First-principles data

DFT (r2SCAN) gives LaPd2Al5 (Immm, No. 71) a principal component of the electric field gradient at the lanthanum site of 12.8 ×10²¹ V/m², a La-site field-gradient asymmetry parameter of 0.11, a magnitude of C_Q(La) of 63.7 MHz, a highest-frequency La NQR line of 13.6 MHz, a principal component of the electric field gradient at the palladium site of 1.88 ×10²¹ V/m² and a Pd-site field-gradient asymmetry parameter of 0.22.

DFT (r2SCAN) gives Ba3SrAm2Ir2O12 (P-4) a principal component of the electric field gradient at the strontium site of -3.70 ×10²¹ V/m², a Sr-site field-gradient asymmetry parameter of 0.00, a magnitude of C_Q(Sr) of 27.3 MHz and a highest-frequency Sr NQR line of 4.55 MHz.

r2SCAN+rVV10 gives Cs2PtCl4F2 (I4/mmm, No. 139) a principal component of the electric field gradient at the cesium site of -4.54 ×10²¹ V/m², a Cs-site field-gradient asymmetry parameter of 0.00, a magnitude of C_Q(Cs) of 0.377 MHz, a highest-frequency Cs NQR line of 0.081 MHz, a principal component of the electric field gradient at the chlorine site of 26.2 ×10²¹ V/m² and a Cl-site field-gradient asymmetry parameter of 0.09.

DFT (r2SCAN) gives NbNi12Ge3 (P4/mmm, No. 123) a principal component of the electric field gradient at the niobium site of 2.84 ×10²¹ V/m², a Nb-site field-gradient asymmetry parameter of 0.00, a magnitude of C_Q(Nb) of 22.0 MHz and a highest-frequency Nb NQR line of 3.66 MHz.

r2SCAN+rVV10 predicts that TlCeAlSe4 (P2_1/m, No. 11) has a principal component of the electric field gradient at the thallium site of 5.29 ×10²¹ V/m², a Tl-site field-gradient asymmetry parameter of 0.98, a principal component of the electric field gradient at the aluminum site of -1.14 ×10²¹ V/m², an Al-site field-gradient asymmetry parameter of 0.45, a magnitude of C_Q(Al) of 4.04 MHz and a highest-frequency Al NQR line of 1.17 MHz.

r2SCAN+rVV10 predicts that Hg2SnGeAs4 (I-4) has a principal component of the electric field gradient at the arsenic site of -11.4 ×10²¹ V/m², an As-site field-gradient asymmetry parameter of 0.80, a magnitude of C_Q(As) of 85.6 MHz and a highest-frequency As NQR line of 47.2 MHz.

DFT (r2SCAN) gives LaSc2ZrO (P4/mmm, No. 123) a principal component of the electric field gradient at the lanthanum site of -26.5 ×10²¹ V/m², a La-site field-gradient asymmetry parameter of 0.00, a magnitude of C_Q(La) of 132 MHz, a highest-frequency La NQR line of 28.2 MHz, a principal component of the electric field gradient at the scandium site of -2.16 ×10²¹ V/m² and a Sc-site field-gradient asymmetry parameter of 0.66.

DFT (r2SCAN) predicts that CsNa2Ca2F7 (I4/mmm, No. 139) has a principal component of the electric field gradient at the cesium site of -2.88 ×10²¹ V/m², a Cs-site field-gradient asymmetry parameter of 0.00, a magnitude of C_Q(Cs) of 0.239 MHz, a highest-frequency Cs NQR line of 0.051 MHz, a principal component of the electric field gradient at the sodium site of 0.65 ×10²¹ V/m² and a Na-site field-gradient asymmetry parameter of 0.00.

DFT (r2SCAN) predicts that Sc5Pd6In (Immm) has a principal component of the electric field gradient at the indium site of 2.18 ×10²¹ V/m², an In-site field-gradient asymmetry parameter of 0.72, a magnitude of C_Q(In) of 40.7 MHz and a highest-frequency In NQR line of 6.49 MHz.

DFT (r2SCAN) predicts that YCoSn (C2/m, No. 12) has a principal component of the electric field gradient at the tin site of -16.3 ×10²¹ V/m² and a Sn-site field-gradient asymmetry parameter of 0.99.

r2SCAN+rVV10 predicts that LaYC (P3m1, No. 156) has a principal component of the electric field gradient at the carbon site of 0.58 ×10²¹ V/m² and a C-site field-gradient asymmetry parameter of 0.00.

DFT (r2SCAN) predicts that FeCoSn4 (I422) has a principal component of the electric field gradient at the iron site of 1.15 ×10²¹ V/m², a Fe-site field-gradient asymmetry parameter of 0.40, a principal component of the electric field gradient at the cobalt site of 1.89 ×10²¹ V/m², a Co-site field-gradient asymmetry parameter of 0.38, a magnitude of C_Q(Co) of 19.2 MHz and a highest-frequency Co NQR line of 4.06 MHz.

DFT (r2SCAN) predicts that Sr2Rh2Zn3 (C2/m, No. 12) has a principal component of the electric field gradient at the strontium site of -9.31 ×10²¹ V/m², a Sr-site field-gradient asymmetry parameter of 0.71, a magnitude of C_Q(Sr) of 68.6 MHz, a highest-frequency Sr NQR line of 11.0 MHz, a principal component of the electric field gradient at the rhodium site of 7.32 ×10²¹ V/m² and a Rh-site field-gradient asymmetry parameter of 0.66.

r2SCAN+rVV10 gives Pb6SeS5 (C2/m, No. 12) a principal component of the electric field gradient at the selenium site of -0.67 ×10²¹ V/m² and a Se-site field-gradient asymmetry parameter of 0.68.

DFT (r2SCAN) predicts that Sr2InGa2 (C2/m, No. 12) has a principal component of the electric field gradient at the indium site of 3.25 ×10²¹ V/m², an In-site field-gradient asymmetry parameter of 0.84, a magnitude of C_Q(In) of 60.8 MHz and a highest-frequency In NQR line of 9.52 MHz.

r2SCAN+rVV10 predicts that SrSAt (C2/m, No. 12) has a principal component of the electric field gradient at the strontium site of 2.60 ×10²¹ V/m², a Sr-site field-gradient asymmetry parameter of 0.33, a magnitude of C_Q(Sr) of 19.2 MHz, a highest-frequency Sr NQR line of 3.17 MHz, a principal component of the electric field gradient at the sulfur site of 26.6 ×10²¹ V/m² and a S-site field-gradient asymmetry parameter of 0.06.

DFT (r2SCAN) gives MgHf2Pd9 (P4/mmm) a principal component of the electric field gradient at the magnesium site of 0.18 ×10²¹ V/m², a Mg-site field-gradient asymmetry parameter of 0.00, a magnitude of C_Q(Mg) of 0.887 MHz and a highest-frequency Mg NQR line of 0.266 MHz.

DFT (r2SCAN) gives Ta7W (R-3m, No. 166) a principal component of the electric field gradient at the tungsten site of -2.84 ×10²¹ V/m² and a W-site field-gradient asymmetry parameter of 0.00.

DFT (r2SCAN) gives Pd8Bi2As (P4/mmm, No. 123) a principal component of the electric field gradient at the bismuth site of 3.95 ×10²¹ V/m², a Bi-site field-gradient asymmetry parameter of 0.00, a magnitude of C_Q(Bi) of 40.3 MHz, a highest-frequency Bi NQR line of 6.71 MHz, a principal component of the electric field gradient at the arsenic site of 2.58 ×10²¹ V/m² and an As-site field-gradient asymmetry parameter of 0.00.

DFT (r2SCAN) predicts that Au2SnSb (P4/mmm, No. 123) has a principal component of the electric field gradient at the tin site of 1.33 ×10²¹ V/m², a Sn-site field-gradient asymmetry parameter of 0.00, a principal component of the electric field gradient at the antimony site of 3.13 ×10²¹ V/m², a Sb-site field-gradient asymmetry parameter of 0.00, a magnitude of C_Q(Sb) of 41.0 MHz and a highest-frequency Sb NQR line of 12.3 MHz.

r2SCAN+rVV10 gives SnIrSe3 (P2_1/m, No. 11) a principal component of the electric field gradient at the tin site of -4.36 ×10²¹ V/m² and a Sn-site field-gradient asymmetry parameter of 0.47.

DFT (r2SCAN) gives MgPtAl3 (P2_1/m, No. 11) a principal component of the electric field gradient at the magnesium site of 2.12 ×10²¹ V/m², a Mg-site field-gradient asymmetry parameter of 0.60, a magnitude of C_Q(Mg) of 10.2 MHz and a highest-frequency Mg NQR line of 2.88 MHz.

DFT (r2SCAN) gives CoRu3 (P6_3/mmc, No. 194) a principal component of the electric field gradient at the cobalt site of -1.02 ×10²¹ V/m², a Co-site field-gradient asymmetry parameter of 0.21, a magnitude of C_Q(Co) of 10.3 MHz, a highest-frequency Co NQR line of 2.20 MHz, a principal component of the electric field gradient at the ruthenium site of -0.51 ×10²¹ V/m² and a Ru-site field-gradient asymmetry parameter of 0.93.

DFT (r2SCAN) predicts that K4SnSb2F14 (P-1, No. 2) has a principal component of the electric field gradient at the tin site of -1.39 ×10²¹ V/m², a Sn-site field-gradient asymmetry parameter of 0.53, a principal component of the electric field gradient at the antimony site of -33.8 ×10²¹ V/m², a Sb-site field-gradient asymmetry parameter of 0.34, a magnitude of C_Q(Sb) of 444 MHz and a highest-frequency Sb NQR line of 130 MHz.